r2SCAN with HSE06 band edges run on MgSeO3 in Pnma, Mg vacancy finished: (-1/-2) thermodynamic transition level above the valence band edge = 1.76 eV, (-1/-2) thermodynamic transition level below the conduction band edge = 3.85 eV
r2SCAN with HSE06 band edges run on La2Si2O7 in P1, interstitial O (remark: further charges may be stable) finished: (+2/+1) thermodynamic transition level above the valence band edge = 0.48 eV, (+2/+1) thermodynamic transition level below the conduction band edge = 5.68 eV, (+1/0) thermodynamic transition level above the valence band edge = 0.89 eV, (+1/0) thermodynamic transition level below the conduction band edge = 5.27 eV, (0/-2) thermodynamic transition level above the valence band edge = 2.87 eV, (0/-2) thermodynamic transition level below the conduction band edge = 3.29 eV
hybrid DFT (HSE06) run on beta-Ga₂O₃, (Al_{Ga}–Oᵢ) defect complex (remark: the host may rearrange around Al_Ga–O_i(+2)) finished: (+2/+1) thermodynamic transition level above the valence band edge = 0.35 eV, (+2/+1) thermodynamic transition level below the conduction band edge = 3.83 eV
hybrid DFT (HSE06) run on alpha-La₂W₂O₉, W_{La}, 2i Wyckoff site with reduced coordinates (0.12, 0.41, 0.27) finished: (+3/+2) thermodynamic transition level above the valence band edge = 3.15 eV, (+3/+2) thermodynamic transition level below the conduction band edge = 1.34 eV, (-1/-2) thermodynamic transition level above the valence band edge = 3.96 eV, (-1/-2) thermodynamic transition level below the conduction band edge = 0.53 eV